Simulation summary

WC gives tantalum titanium carbide (TaTiC₂) (space group P6̄m2) an E_form of -0.13 eV atom⁻¹.
PET-OMat-S+D3(BJ) (machine-learned potential) gives hexagonal trilithium phosphide an E_form of -0.79 eV atom⁻¹.
DFT-HSE06 gives TaNiCu₂ intermetallic (space group P4/mmm) an E_form of 0.17 eV atom⁻¹.
DFT-PBEsol gives CaCo2Ge2 (space group I4/mmm) an E_form of -0.52 eV atom⁻¹.
rev-vdW-DF2 gives Ti₃S₂Se₂Te₂ (space group P3m1) an E_form of -1.18 eV atom⁻¹.
SOGGA gives PbGeSn2S3Se (space group Pm) an E_form of -0.40 eV atom⁻¹.
DFT-PBEsol predicts that lanthanum ruthenium phosphide (La₂RuP) (space group Amm2) has an E_form of -0.82 eV atom⁻¹.
optB88-vdW predicts that CaSn3Se4 (space group Pm-3m) has an E_form of -0.98 eV atom⁻¹.